DFT results

Cl substituting for Se (site 1 of 3) in Cd2Hg2SSe3 (space group Pm) (1 in 12) was studied in r²SCAN, where its lattice parameter a equals 7.087 angstrom, its unit cell dimension b equals 4.325 angstrom, its unit-cell edge length c equals 7.491 angstrom, its average nearest-neighbor distance at the 4-coordinate dopant site equals 2.911 angstrom and its relative change in volume per atom equals 1.408 %.
Within r²SCAN, Sn3Ge7C2 (space group Cm) is found to have a lattice parameter a of 14.39 angstrom, a unit cell dimension b of 3.889 angstrom and a unit-cell edge length c of 9.547 angstrom.
CuScSe2 (space group No. 12) was studied in HSE06, where its lattice parameter a equals 14.46 angstrom, its unit cell dimension b equals 3.905 angstrom, its unit-cell edge length c equals 6.729 angstrom, its density equals 5.253 g/cc, its avg. NN distance rNN equals 2.502 angstrom and its interaxial angle β in the conventional cell equals 117.5 °. In the lab, CuScSe2 (trigonal, P-3) shows a density of 5.39 g/cm³ (X-ray).
Within r²SCAN, AsBiO5Sr (space group No. 2) is found to have a lattice parameter a of 5.858 angstrom, a unit cell dimension b of 7.065 angstrom and a unit-cell edge length c of 7.110 angstrom.
Within r²SCAN, a Ni atom occupying a Pd lattice site (Ni_Pd) in Pd2Ta (space group No. 71) (site fraction 1/18) is found to have a lattice parameter a of 2.873 angstrom, a unit cell dimension b of 3.822 angstrom, a unit-cell edge length c of 8.416 angstrom, an average nearest-neighbor distance at the 12-coordinate dopant site of 2.762 angstrom and a relative change in volume per atom of -0.852 %.
Within PBEsol, C substituting for B in Cr23C6-type Fe23B6 (space group Fm-3m) (1 in 6) is found to have a lattice parameter a of 10.43 angstrom, an average nearest-neighbor distance at the 8-coordinate dopant site of 2.052 angstrom and a relative change in volume per atom of -0.538 %.
Within r²SCAN, a Pb atom occupying an Ir lattice site (Pb_Ir) in A15 IrV3 (12.5% Pb-doped) is found to have a lattice parameter a of 4.786 angstrom, an average nearest-neighbor distance at the 12-coordinate dopant site of 2.765 angstrom and a relative change in volume per atom of 1.890 %.
Sc substituting for Nb in Nb2Pd9Bi (space group P4/mmm) (1 in 4) was studied in r²SCAN, where its lattice parameter a equals 3.987 angstrom, its unit-cell edge length c equals 12.12 angstrom, its average nearest-neighbor distance at the 12-coordinate dopant site equals 2.803 angstrom and its relative change in volume per atom equals -0.096 %.
Within PBEsol, a (110) film of La4Sc (≈8-Å-thick layer, film plane {100} in the underlying cubic frame) is found to have a lattice parameter a of 5.104 angstrom, a unit cell dimension b of 24.32 angstrom, an avg. NN distance rNN of 3.308 angstrom and a thickness excluding van der Waals radii of 4.793 angstrom.
Within r²SCAN, Ni substituting for Al in RuPdGaAl (space group F-43m) (25% Ni) is found to have a lattice parameter a of 6.003 angstrom, an average nearest-neighbor distance at the 8-coordinate dopant site of 2.604 angstrom and a relative change in volume per atom of -1.201 %.
Within r²SCAN, O substituting for N (site 1 of 7) in Hf3Ti4N7 (space group R3m) (14.3% O) is found to have a lattice parameter a of 3.085 angstrom, a unit-cell edge length c of 53.25 angstrom, an average nearest-neighbor distance at the 6-coordinate dopant site of 2.263 angstrom and a relative change in volume per atom of 0.209 %.
Within r²SCAN, C2N2Nb3Ti (space group No. 139) is found to have a lattice parameter a of 4.410 angstrom and a unit-cell edge length c of 8.814 angstrom.